Calculated properties

crystal & symmetry & system & theory & result \\
\hline
CoO6Y3 & Cmc21 & - & DFT (r2SCAN) & magnetization M 0.40 μB per atom \\
ordered Mg0.8Zn0.2Se & P21 & - & r²SCAN+rVV10 & bulk modulus B_0 54 GPa \\
BiO3Tm & R3c & - & DFT (r2SCAN) & formation enthalpy -2.61 eV/atom \\
ReTa2 & I4/mmm & - & DFT (r2SCAN) & magnetization M 0.00 μB per atom \\
HfO6Ti2 & C2/m & - & DFT (r2SCAN) & ρ_calc 5.95 g/cm3; E_compound − E_competing phases 62 meV/atom; E_coh 7.06 eV/atom \\
MgSiSbP & I212121 & - & DD-RSH-CAM with spin-orbit coupling & calculated DD-RSH-CAM minimum direct gap minus fundamental gap 0.00 eV \\
AgZn2InTe4 & I-42m & temperature: 300 & DFT-PBEsol & PBEsol phonon thermal conductivity in the c direction at 300 K from the Boltzmann transport equation 4.20 W/m·K \\
GeNY3 & P4/mbm & - & DFT-PBEsol & modulus of rigidity (G) 50 GPa; Young modulus 129 GPa \\